Calculated properties

Within r2SCAN + harmonic transition-state theory, a Ge dangling bond (backed by three Ge) near the interface of nitrided GeO2 on Ge(001) (0.9 Å into the Ge from interface 2, total charge 0, reaction: Ge• + H2 → Ge-H + H) (remark: one path at one site in one model; the released atom ends up bonded, not free; only H's modes are counted; no tunnelling; not checked against measurements) is found to have a kinetic isotope effect on the forward rate, hydrogen over deuterium (at 125 °C) of 4.8, a kinetic isotope effect on the forward rate, hydrogen over deuterium (at 400 °C) of 2.8, a kinetic isotope effect on the reverse rate, hydrogen over deuterium (at 125 °C) of 3.7 and a kinetic isotope effect on the reverse rate, hydrogen over deuterium (at 400 °C) of 2.1.